r2SCAN run on manganese gallium chromium sulfide (MnGaCr4S8) (F-43m, No. 216) finished: nearest neighbours (Ga–S) = 2.34 Å, nearest neighbours (Mn–S) = 2.36 Å, nearest neighbours (Cr–S) = 2.39 Å
r2SCAN run on SrBeAsF (P4/nmm) finished: nearest neighbours (Be–As) = 2.36 Å, nearest neighbours (Sr–F) = 2.45 Å
r2SCAN run on ordered Hf0.5Ti1.5P (I4mm, No. 107) finished: nearest neighbours (Ti–Ti) = 2.56 Å, nearest neighbours (Ti–P) = 2.59 Å, nearest neighbours (Hf–P) = 2.62 Å
r2SCAN run on cesium neptunium plutonium oxide (CsNpPuO6) (C2/m, No. 12) finished: nearest neighbours (Np–O) = 1.96 Å, nearest neighbours (Pu–O) = 2.08 Å, nearest neighbours (Cs–O) = 3.37 Å
r2SCAN run on intermetallic Ca4IrZn (C2/c, No. 15) finished: nearest neighbours (Ca–Ir) = 2.92 Å, nearest neighbours (Ca–Zn) = 3.20 Å
r2SCAN run on Ta6NbMo2 (C2/m) finished: nearest neighbours (Ta–Mo) = 2.75 Å, nearest neighbours (Nb–Mo) = 2.83 Å
r²SCAN+rVV10 run on potassium copper palladium chloride (K2Cu2PdCl6) (C2/m, No. 12) finished: nearest neighbours (Cu–Cl) = 2.19 Å, nearest neighbours (Pd–Cl) = 2.32 Å, nearest neighbours (K–Cl) = 3.09 Å
r²SCAN+rVV10 run on strontium magnesium tin chloride (SrMgSnCl6) (P4_2nm, No. 102) finished: nearest neighbours (Mg–Cl) = 2.51 Å, nearest neighbours (Sn–Cl) = 2.82 Å, nearest neighbours (Sr–Cl) = 2.85 Å
r2SCAN run on EuTl3 (P63/mmc) finished: nearest neighbours (Tl–Tl) = 3.31 Å, nearest neighbours (Eu–Tl) = 3.38 Å
r²SCAN+rVV10 run on BF4H4N (Pnma, No. 62) finished: nearest neighbours (N–H) = 1.02 Å, nearest neighbours (B–F) = 1.40 Å
r2SCAN run on intermetallic Y6AgIn3 (P2_1/m, No. 11) finished: nearest neighbours (Y–Ag) = 2.94 Å, nearest neighbours (Y–In) = 3.07 Å
r2SCAN run on Pt2VGa (P4/mmm) finished: nearest neighbours (Pt–Ga) = 2.68 Å, nearest neighbours (Pt–V) = 2.76 Å
r2SCAN run on barium zirconium tantalum sulfide (Ba2ZrTaS6) (P2_1/c, No. 14) finished: nearest neighbours (Ta–S) = 2.44 Å, nearest neighbours (Zr–S) = 2.54 Å, nearest neighbours (Ba–S) = 3.21 Å
r2SCAN run on ordered K0.5Na0.5AlSi (P4mm, No. 99) finished: nearest neighbours (Al–Si) = 2.56 Å, nearest neighbours (Na–Si) = 3.11 Å, nearest neighbours (K–Si) = 3.31 Å
r²SCAN+rVV10 run on sodium indium thorium bromide (NaInThBr6) (P-31c, No. 163) finished: nearest neighbours (Th–Br) = 2.85 Å, nearest neighbours (Na–Br) = 2.93 Å, nearest neighbours (In–Br) = 3.23 Å
r²SCAN+U run on CrFe5O24P6 (R3, No. 146) finished: nearest neighbours (P–O) = 1.50 Å, nearest neighbours (Fe–O) = 1.90 Å, nearest neighbours (Cr–O) = 1.92 Å